Computed values

crystal  system  theory  remark  net N deposition per ALD cycle at 400 °C [atoms/nm²]  net Ti deposition per ALD cycle at 400 °C [atoms/nm²]
thermal ALD of TiN on N/Ti-terminated TiN(100) from TiBr4, then H2, then NH3  doses: 10 Pa for 2 s then 100 Pa for 10 s then 100 Pa for 10 s, with 5 s purges  a mean-field microkinetic model on r2SCAN+rVV10//rev-vdW-DF2 (worse than guessing on published processes)  this model missed its lab check; the model lacks some of a nitride's states, so a lack of growth may be false; no growth of TiN; that may be false, as this functional puts deposition too far uphill  0.00  0.00